DFT results

adsorbed F2 on a fluorinated monoclinic HfO2 (-111) surface carrying 18.3 F atoms per nm², adsorbed without dissociation, 0.76/nm²; r2SCAN+rVV10 (remark: the surface is metastable, as it has a lower form; at best metastable, as a reacted form is lower in r2SCAN+rVV10); deformation energy of the surface: 0.01 eV; deformation energy of the adsorbate: 0.00 eV; interaction energy of the deformed adsorbate and surface: -0.23 eV; nonlocal dispersion term of the adsorption energy: -0.12 eV; zero-point energy change on adsorption: 0.02 eV; highest harmonic wavenumber of the adsorbate: 1020 cm-1
iridium silicide (IrSi) (space group Pnma), C(i) diffusion; r2SCAN+rVV10 on rescaled r2SCAN geometries (remark: not checked against measurements); migration barrier for diffusion within the (100) plane (without zero-point energy): 1.60 eV; migration barrier for diffusion within the (100) plane (with zero-point energy from r2SCAN): 1.58 eV
gaseous SiPhCl3, name: trichloro(phenyl)silane; ωB97M-V without VV10//ωB97X-D3(BJ); dipole moment: 2.64 D
near-interface O vacancy in SiO2/Si(110), depth 0.6 Å in a-SiO2 from interface 2, site with 2 Si bonds, Fermi level at the Si valence-band maximum, referenced to O2 molecules; r2SCAN meta-GGA (remark: one site in one model; not converged with the cell's size; not checked against measurements); formation energy (charge +2): 7.49 eV